Calculated properties

| compound | case | functional | Mg–C distance (bond broken in the reaction) [Å] | magnesium-carbon bond order from Mayer analysis for the bond that the reaction breaks | H–I distance (bond broken in the reaction) [Å] | hydrogen-iodine bond order from Mayer analysis for the bond that the reaction breaks | Mg–I separation for the bond created by the reaction [Å] | Mayer bond order (MBO) of the Mg–I bond created during the reaction |
|---|---|---|---|---|---|---|---|---|
| the product complex of the gas-phase protolysis MgCp2 + HI → MgCpI + CpH | singlet | ωB97X-D3(BJ) | 2.64 | 0.27 | 3.13 | 0.00 | 2.57 | 0.90 |